Computed values

Q: What does HISS give for Ti on Al's site in wurtzite AlN (P63mc) (net spin 1 μB at charge 0 and 2 μB at charge -1)?
A: The mass-weighted displacement ΔQ between the charge states (0/-1) is 1.01 amu^½ Å and the largest displacement of an atom between the charge states (0/-1) is 0.11 Å.

Q: What does DFT (r2SCAN) give for W replacing Hf (WHf) in ferroelectric orthorhombic hafnia (total magnetization (μB): 0 for q = -4, 1 for q = -5) (remark: one charge is never the lowest (negative U); an unsure charge correction; one charge would lose its carrier to a band)?
A: The mass-weighted displacement ΔQ between the charge states (-4/-5) is 2.88 amu^½ Å and the largest displacement of an atom between the charge states (-4/-5) is 0.17 Å.

Q: What does HISS give for Ge replacing Y (GeY) in cubic yttria (No. 206) (Y site, CN = 6 (O), d_avg = 2.28 Å, M = 1 μB (q = 0), 0 μB (q = -1)) (remark: one charge is never the lowest (negative U))?
A: The mass-weighted displacement ΔQ between the charge states (0/-1) is 5.76 amu^½ Å and the largest displacement of an atom between the charge states (0/-1) is 0.68 Å.

Task: estimate the HISS result for the O–H complex (O_i–H_i) in 4H-silicon carbide (N↑ − N↓ equivalent to 1 μB at q = 0 and 0 μB at q = -1, higher-lying local minimum at q = 0) (remark: one charge is never the lowest (negative U)).
Answer: mass-weighted displacement ΔQ between the charge states (0/-1) 0.83 amu^½ Å and largest displacement of an atom between the charge states (0/-1) 0.28 Å

Q: What does HISS give for the vacancy–P complex (VN–PN) in alpha-gallium nitride (N↑ − N↓ equivalent to 0 μB at q = +1 and 1 μB at q = 0, higher-lying local minimum at q = +1)?
A: The mass-weighted displacement ΔQ between the charge states (+1/0) is 3.09 amu^½ Å and the largest displacement of an atom between the charge states (+1/0) is 0.20 Å.

Task: estimate the hybrid DFT (HSE06) result for F on O's site next to a vacancy of O in alpha-quartz SiO2 (P3221) (net spin 1 μB at charge 0 and 0 μB at charge -1, in a metastable form at charge -1).
Answer: mass-weighted displacement ΔQ between the charge states (0/-1) 2.92 amu^½ Å and largest displacement of an atom between the charge states (0/-1) 0.36 Å

Q: What does hybrid DFT (HSE06) give for Te on O's site in alpha-Al2O3 (R-3c) (net spin 1 μB at charge +3 and 0 μB at charge +2, in a metastable form at charge +2) (remark: one charge is never the lowest (negative U))?
A: The mass-weighted displacement ΔQ between the charge states (+3/+2) is 3.02 amu^½ Å and the largest displacement of an atom between the charge states (+3/+2) is 0.22 Å.

Task: estimate the DD-r²SCAN result for the vacancy–S complex (VO–SO) in β-gallium(III) oxide (No. 12) (at O sites with 3 Ga neighbors (average 1.91 Å) and 4 Ga neighbors (average 2.01 Å), spin moment 1 μB in the +3 charge state and 0 μB in the +2 charge state) (remark: one charge is never the lowest (negative U); the same atoms are lower as another defect; the pair isn't bound at some charges).
Answer: mass-weighted displacement ΔQ between the charge states (+3/+2) 2.83 amu^½ Å and largest displacement of an atom between the charge states (+3/+2) 0.32 Å

Q: What does DFT (r2SCAN) give for a substitutional W atom (WC) in carbon (No. 227) (N↑ − N↓ equivalent to 1 μB at q = -1 and 0 μB at q = -2, higher-lying local minimum at q = -1)?
A: The mass-weighted displacement ΔQ between the charge states (-1/-2) is 1.57 amu^½ Å and the largest displacement of an atom between the charge states (-1/-2) is 0.11 Å.

Q: What does HISS give for the Sn–Se complex (SnSi–SeSi) in diamond cubic silicon (total magnetization (μB): 0 for q = +2, 1 for q = +1)?
A: The mass-weighted displacement ΔQ between the charge states (+2/+1) is 0.71 amu^½ Å and the largest displacement of an atom between the charge states (+2/+1) is 0.04 Å.